Computed values

LuTaO4 in Pmn21 by DFT-PBE (remark: doubtful: it includes the strain energy of another functional's geometry) -> formation energy per atom -3.20 eV atom⁻¹
SbScSeTe2 in #160 by DFT (LDA) -> formation energy per atom -0.80 eV atom⁻¹
KMgLaH6 in #156 by DFT (r2SCAN) -> formation energy per atom -0.44 eV atom⁻¹
spinel Zn2SnO4 in Fd-3m by SevenNet-l3i5 (machine-learned potential) -> formation energy per atom -1.41 eV atom⁻¹
YSc2In3N6 in Imm2 by DFT (LDA) (remark: doubtful: it includes the strain energy of another functional's geometry) -> formation energy per atom -1.12 eV atom⁻¹
Co2Si in P63/mmc by rev-vdW-DF2 -> formation energy per atom -0.39 eV atom⁻¹ [expt.: Co2Si (Pnma): formation enthalpy = -27.6 kcal/mol (298 K, listed as formation energy)]
Sc3C2Cl in #164 by DFT-PBEsol -> formation energy per atom -1.06 eV atom⁻¹
NbNiGe2Si2 in C2 by DFT-PBEsol -> formation energy per atom -0.11 eV atom⁻¹
LuPt2Si2 in I4/mmm by DFT-PBE (remark: doubtful: it includes the strain energy of another functional's geometry) -> formation energy per atom -0.92 eV atom⁻¹
TiNbN2 in #12 by DFT-PBEsol -> formation energy per atom -1.60 eV atom⁻¹
PbSi9 in #119 by DFT-PBE (remark: doubtful: it includes the strain energy of another functional's geometry) -> formation energy per atom 0.14 eV atom⁻¹
In6Ga2Te7S in #38 by PET-OMat-S (machine-learned potential) -> formation energy per atom -0.32 eV atom⁻¹
In2GaAlP4 in #115 by DFT-PBE -> formation energy per atom -0.36 eV atom⁻¹
TiCr2MoN4 in #25 by SevenNet-0 (machine-learned potential) -> formation energy per atom -0.68 eV atom⁻¹
MgSnO2 in #38 by MACE-MPA-0+D3(BJ) (machine-learned potential) -> formation energy per atom -1.86 eV atom⁻¹
B3NSb2 in #156 by DFT-PBE -> formation energy per atom 0.77 eV atom⁻¹